Calculated properties

Compound, System, Theory, Remark, log10 of the Ru(0001)/SiOCH uptake rate ratio at 150 °C, log10 of the Ru(0001)/SiOCH uptake rate ratio at 250 °C, log10 of the Ru(0001)/SiOCH uptake rate ratio at 350 °C
"bare Ru(0001) versus methylated amorphous SiO₂ (a model of SiOCH), with 2.8 Si-CH₃ and 1.4 OH per nm²", "initial uptake of RuO4 after the inhibitor iodoethane (100 Pa; a full layer wherever it stays), precursor pressure at the surface 10 Pa", transition-state theory on r2SCAN+rVV10 (no better than guessing on published processes), "this method missed its lab check on sticking probabilities; first steps on ideal surfaces, not a film's selectivity; one patch of a glass that a learned potential made; the slab may have a lower form; this approach missed its lab check on selectivity; uptake on Ru(0001) may be too high; uptake on SiOCH may be too low", 13.2, 11.5, 10.2